Calculated properties

LiNbO3-type LiTaO3, beryllium dopant on a lithium site (Be_{Li}), with the pure elements as reservoirs / r²SCAN with HSE06 band edges (remark: not checked against measurements) / E_form (EF at midgap) -0.44 eV / lowest-formation-energy charge state at midgap 1 e
Al(N(CH3)2)F2 on the Al-terminated NiAl(100) surface / detailed balance with unit sticking on RPBE//rev-vdW-DF2 (remark: the same calculation in rev-vdW-DF2 missed its lab check on binding energies) / log10 k_des(200 °C) in s⁻¹ -2.5 / log10 k_des(300 °C) in s⁻¹ 1.1 / log10 k_des(400 °C) in s⁻¹ 3.6
reaction Ti(HN(CH3)2)(N(CH3)2)Cp(NH)* → Ti(N(CH3)2)Cp(NH)* + HN(CH3)2* on N/Ti-terminated TiN(100) / RPBE//rev-vdW-DF2 (remark: the top lies below the separated reactants or products) / energy barrier for the surface reaction from the adsorbed initial state -0.23 eV
Si(CH3)3* fragmentation step giving Si(CH3)2* + CH3* on an Co(0001) slab / harmonic transition-state theory on rev-vdW-DF2 (remark: this method missed its lab check on barriers) / log10 of the forward rate constant in s⁻¹ at 200 °C 8.1 / log10 of the forward rate constant in s⁻¹ at 300 °C 8.8 / log10 of the forward rate constant in s⁻¹ at 400 °C 9.2 / log10(k_rev/s⁻¹) at 300 °C, per site at unit coverages 7.3
gas-phase dissociative ionization e⁻ + BMe3(OMe2) → BMe2(OMe2)⁺ + CH3 + 2 e⁻ / PBE0-D3(BJ)//ωB97X-D3(BJ) (remark: not checked against measurements) / Eth (thermochemical, 0 K) 8.32 eV
aqueous-phase scission of the silicon–oxygen bond in Si(OH)2F-OSi(OH)3 (a molecular model for SiO2) by the F⁻ ion, 2 further explicit waters, etchant at 1 mol/L, associative path / PBE0-D3(BJ)/SMD//B3LYP-D4 (remark: this method missed its lab check) / G_rel of the reactant complex (RC) at 25 °C, with the infinitely separated reactants set to zero -28.5 kJ mol⁻¹ / G(TS1) − G(separated reactants) for Si–F formation at 25 °C -2.7 kJ mol⁻¹ / free energy of the adduct intermediate relative to the isolated reactants at 25 °C -21.1 kJ mol⁻¹ / G(TS2) − G(separated reactants) for the Si–O bond-breaking step at 25 °C 36.1 kJ mol⁻¹ / ΔGPC relative to isolated reactants (T = 25 °C) -16.4 kJ mol⁻¹
Pd_6/SiO2(101) (α-cristobalite, 2.4 OSiMe3 nm⁻², 2.4 OH nm⁻²), lowest form found, unreacted with the surface / DFT (PBEsol) (remark: the same calculation in r2SCAN+rVV10 missed its lab check; may include a change of the surface itself; an atom lies within the surface) / energy per metal atom referenced to the bulk phase of the metal 1.85 eV / energy released per atom on forming the adsorbed cluster from free gas-phase atoms (positive if exothermic) 2.60 eV
amorphous 2:3:1 indium-gallium-zinc oxide, O atom (bonded to 4 In; 3.87 Å from the defect) at an O vacancy (charge +2; the missing O was bonded to 2 In, 1 Ga and 1 Zn; nearest metals In at 2.0 Å, Zn at 2.0 Å, In at 2.4 Å, Ga at 2.6 Å and Ga at 3.6 Å) / r2SCAN meta-GGA (remark: not checked against measurements; a learned potential made the glass; without the cell's charged background, about 0.2 eV higher per unit of positive charge; with the core hole its sign may differ) / ΔEB(O 1s, initial state) with respect to the pristine-film O average 0.02 eV / initial-state chemical shift of the O 1s XPS binding energy from the same atom's defect-free value -0.20 eV
the gas-phase reaction MoOF4 + SiCl(OSiH3)3 → Mo(OSi(OSiH3)3)ClF4, second reactant: a molecular model of a chloride; surface modeled: silica / transition-state theory with Eckart tunneling on PW6B95-D3(BJ)//ωB97X-D3(BJ) (remark: not checked against measurements) / log₁₀[k∞(100 °C)/(cm³ molec⁻¹ s⁻¹)] -31.5 / log₁₀[k∞(200 °C)/(cm³ molec⁻¹ s⁻¹)] -28.2 / log₁₀[k∞(300 °C)/(cm³ molec⁻¹ s⁻¹)] -26.1 / log₁₀[k∞(400 °C)/(cm³ molec⁻¹ s⁻¹)] -24.5
amorphous In-Ga mixed oxide with a molar In-to-Ga ratio of 2:1, O atom (bonded to 3 In and 1 Ga; 3.77 Å from the defect) at an O vacancy holding one H (charge +1; as H on metal; the missing O was bonded to 2 In and 1 Ga; nearest metals In at 1.9 Å, Ga at 2.0 Å, In at 2.5 Å, In at 3.4 Å and In at 3.4 Å) / r2SCAN meta-GGA (remark: not checked against measurements; a learned potential made the glass; without the cell's charged background, about 0.2 eV higher per unit of positive charge; with the core hole its sign may differ) / ΔEB(O 1s, initial state) with respect to the pristine-film O average -0.32 eV / initial-state chemical shift of the O 1s XPS binding energy from the same atom's defect-free value 0.17 eV
antipolar orthorhombic (Pbca) Hf0.5Zr0.5O2 with Tm on 12.5% of the cation sites and compensating vacancies on 3.12% of the O sites, stress-free, one quasi-random Hf14Zr14Tm4O62 cell / DFT-LDA (remark: not checked against measurements; 4f levels left out) / calculated band gap (counting any defect levels) 3.73 eV
hydroxylated bixbyite In2O3(111), with 3.4 bridging OH per nm², reaction O-ZnMe* + H2O → O-Zn(OH)* + CH4 (co-reactant's ligand exchange; following O-H* + ZnMe2 → O-ZnMe* + CH4; the grafted Zn is bonded to one O and one OH of the surface), 1.78 nm² cell / transition-state theory on rev-vdW-DF2//r²SCAN+rVV10 (remark: r2SCAN+rVV10 missed its lab check on barriers) / log10 k (s⁻¹) for barrier crossing from the adsorbed state, 400 °C 2.7
dissociation of adsorbed SiH2I2 into adsorbed SiH2I and I on Cl-covered, Si-terminated tetragonal WSi2(112) (8.0 Cl nm⁻²), 1.24 nm² cell / rev-vdW-DF2 (remark: this method missed its lab check on clean surfaces' barriers; the layer has a lower arrangement that the search missed; the surface itself rearranges; counts from the reactant's rearranged layer; the top may be too high, as its layer is in a higher form than the reactant's; may include a further rebuilding of the surface; no saddle, and the path may rise further) / top of the proposed energy profile, with the gas-phase reactant as the zero of energy 2.08 eV
amorphous Zr2Al2O7, reaction Zr-O + H2 → Zr-H + H-O of one molecule with one Zr-O bond, mean over 3 typical bonds / PBE0-D3(BJ) on r²SCAN+rVV10 geometries (remark: barely checked against measurements; a learned potential made the glass; probably about 0.2 eV too low, to judge by coupled cluster on molecules; the search is unsure in glasses with a metal; at some sites the attacked bond doesn't fully break; at some sites a higher saddle may lie on the way) / relative TS energy ΔETS (w.r.t. the gas-phase reactant and guest-free glass) 2.21 eV
bare (0001) facet of β-phase Si3N4, band of the C-H stretch of CH3 bonded to Si (the higher in wavenumber of 2 such; one mode per cell) at the reacting site after the step SiMe3(NMe2) → SiMe3* + NMe2*, 1.5 nm² cell / DFT (PBEsol) (remark: not checked against measurements; the product may have lower forms; rough, from few k-points) / IR band intensity per simulation cell (sum over both field directions parallel to the surface) 7.3 km/mol
the transition state of the gas-phase protolysis SiH2I2 + HN(CH3)2 → SiHI2N(CH3)2 + H2, singlet path / ωB97X-D3(BJ) / magnitude of the imaginary wavenumber 1517 1/cm / bond length d_Si–H of the additional bond between the two reacting species 1.88 Å / Si-H Mayer bond order (extra bond between the reactants) 0.20 / q_Hirshfeld (first reactant fragment) -0.17 e
monoclinic (P21/c) HfO2 with Y on 6.25% of the cation sites and compensating vacancies on 1.56% of the O sites, clamped to the polar phase's (001) plane at +3% biaxial strain, in its own lowest orientation, one quasi-random Hf30Y2O63 cell / r²SCAN+rVV10 (remark: not checked against measurements) / energy referenced to the polar Pca21 film -98.6 meV per formula unit
amorphous In-Zn mixed oxide with a molar In-to-Zn ratio of 5:1, O atom (bonded to 4 In; 3.46 Å from the defect) at an O vacancy holding one H (charge +1; as H on metal; the missing O was bonded to 4 In; nearest metals In at 2.0 Å, In at 2.4 Å, In at 2.5 Å, In at 2.7 Å and Zn at 3.1 Å) / HSE06 on r²SCAN geometries (remark: such values missed their lab check; a learned potential made the glass) / oxygen-17 quadrupolar coupling C_Q -3.28 MHz
MgZnSe2 (P-4m2), zirconium dopant on a zinc site (Zr_{Zn}), an ordered alloy / DD-RSH-CAM / FWHM at room temperature of the luminescence from hole capture by a centre of charge +1 0.36 eV
w-AlN, gallium-vacancy pair (Ga_{Al}–Vac_{N}), charge +2, spin 1/2, about Cs symmetry, nucleus: N with 4 Al at 1.84 to 1.92 Å, 3.71 Å from the atom with the most spin, mean of 2 alike / HSE06 hybrid DFT / a_iso(¹⁴N) 4.82 MHz / ¹⁴N dipolar HFCC A_dip (A∥ = A_iso + 2A_dip) 1.58 MHz / e²Qq/h (¹⁴N) 0.45 MHz / ηQ 0.24 / spin density integrated over the atom's Voronoi cell 0.029 electrons / net s-electron spin within the atom's projector augmented-wave sphere 0.002 electrons
SiMe3(NHSiMe3) adsorbed on chlorinated rutile TiO2(110), with 2.6 terminal Cl and 2.6 bridging Cl per nm², coverage 0.87 per nm², intact / rev-vdW-DF2//r²SCAN+rVV10 (remark: not checked against measurements; depends on the slab's thickness) / E_ads (negative for stable adsorption) -0.76 eV
SiMe3(NMe2) adsorbed on Ge(100)-(2×1), with one SH and one H on each dimer, and every SH on the same side of the row, coverage 0.78 per nm², intact / HSE06-D3//r²SCAN+rVV10 (remark: not checked against measurements; at best metastable, as a reacted form is lower in r2SCAN+rVV10) / E_ads (negative for stable adsorption) -0.60 eV
AlH(N(CH3)2) adsorbed on Al/Cu-terminated η2-CuAl(001) (axes b < c < a) / r²SCAN+rVV10//rev-vdW-DF2 (remark: the same calculation in rev-vdW-DF2 missed its lab check) / formation energy relative to Al(s), CH4(g), NH3(g) and H2(g) 0.39 eV
HfZrO4 (Pc), tungsten-oxygen pair (W_{Hf}–O_{i}), polar orthorhombic phase, Hf and Zr in alternate (001) planes, charge -2, spin 1, about C1 symmetry, nucleus: Zr with 8 O at 2.06 to 2.87 Å, 3.51 Å from the atom with the most spin / HSE06 hybrid DFT (remark: hardly checked against measurements for such a metal; the isotropic part is numerically unsure by about 3 MHz; the isotropic part lacks core polarization) / ⁹¹Zr hyperfine interaction tensor eigenvalue closest to zero -4.75 MHz / ⁹¹Zr hyperfine interaction tensor eigenvalue of second-largest magnitude -5.32 MHz / largest-magnitude principal value of the ⁹¹Zr hyperfine tensor -5.98 MHz